Calculated properties

hexagonal gallium(III) nitride, vacancy–Sc defect pair (V_Ga–Sc_Ga), charge 0, spin 3/2, about Cs symmetry, nucleus: N with 3 Ga at 1.94 to 1.95 Å, 3.61 Å from the atom with the most spin; DD-PBE0 on HSE06 geometries; a_iso(¹⁴N): 10.9 MHz; axial part b of the ¹⁴N hyperfine interaction (A∥ = a_iso + 2b): 12.0 MHz; ¹⁴N NQCC: 3.72 MHz; net unpaired spin inside the atomic Voronoi polyhedron: 0.786 electrons
wurtzite aluminum nitride (P63mc, No. 186), vacancy–Zr defect pair (V_Al–Zr_Al), charge -1, spin 1/2, about C1 symmetry, nucleus: N with 4 Al at 1.89 to 1.90 Å, 2.89 Å from the atom with the most spin, the lower in isotropic coupling's size of 2 such; PBEsol on HSE06 geometries; a_iso(¹⁴N): 2.83 MHz; axial part b of the ¹⁴N hyperfine interaction (A∥ = a_iso + 2b): 2.02 MHz; ¹⁴N NQCC: -0.05 MHz; net unpaired spin inside the atomic Voronoi polyhedron: 0.037 electrons